[r2SCAN+rVV10] clean TiN(100) surface, reaction [C2H4S2]H* + MoO2Cl2 → [C2H4S2]MoO2Cl* + HCl at a full inhibitor layer of 1,2-ethanedithiol (bound by ethanedithiol → C2H5S2* + ½ H2; 3.4 per nm²), supercell area of 1.78 nm² (remark: not checked against measurements; the reference layer relaxed to a lower form): reaction energy (from the separated reactants to the separated products) = -0.53 eV
[rev-vdW-DF2//r2SCAN+rVV10] amorphous HfO2 surface with an OH density of 6.7 nm⁻², reaction Hf(NMe2)4 → HfC8H24N4(H)* (in which the surface's O-H bond parts, with what it took from the surface in brackets; Hf(NMe2)4 = tetrakis(dimethylamido)hafnium) at a full inhibitor layer of benzoic acid (bound by PhCOOH + OH* → C7H5O2* + H2O; 5.0 per nm²), less one molecule per cell,, supercell area of 1.19 nm² (remark: not checked against measurements; one patch of a glass that a learned potential made): reaction energy (from the separated reactants to the adsorbed products) = -0.01 eV
[rev-vdW-DF2//r2SCAN+rVV10] a-SiO2 (4.1 Si-CH3/nm²), reaction Ru(PhEt)(Et-chd) → Ru(PhEt)* + Et-chd (Ru(PhEt)(Et-chd) = (1-ethyl-1,4-cyclohexadiene)(ethylbenzene)ruthenium), supercell area of 1.45 nm² (remark: not checked against measurements; may include the release of crowding strain; one patch of a glass that a learned potential made; the slab may have a lower form): reaction energy (from the separated reactants to the separated products) = 2.70 eV